Simulation summary

near-interface oxygen vacancy in the a-Al$_{2}$O$_{3}$/ZnO(11$\bar{2}$0) stack, 4.2 Å deep in the a-Al$_{2}$O$_{3}$ layer measured from interface 2, bonded to 3 Al by hybrid DFT (HSE06) (remark: one site in one model; one charge is only metastable; not converged with the cell's size; a lower structure may be missing; this method missed its lab check) => defect level (+2/0) above E$_{V}$ of a-Al$_{2}$O$_{3}$ 4.26 eV, conduction band minimum of amorphous Al$_{2}$O$_{3}$ minus the (+2/0) charge transition level 1.17 eV